DFT results

Within r2SCAN ΔSCF on r2SCAN+rVV10 geometries, a surface Ti atom (bonded to 5 N, and to Cl of the adsorbate; level with the adsorbate-free surface's top heavy atom; one of 4 alike) beside intact adsorbed WCl5 on bare (100) face of TiN (adsorbed at a surface density of 0.86 × 10¹⁴ per cm²) (remark: its lab check passed, but had no case like this) is found to have an EB(Ti 2p3/2) − EB(substrate Ti 2p3/2) of 0.21 eV, an initial-state contribution to the Ti 2p3/2 core-level shift relative to the substrate peak of 0.36 eV and a final-state relaxation term in BE(Ti 2p3/2) − BE(substrate Ti 2p3/2) of -0.15 eV.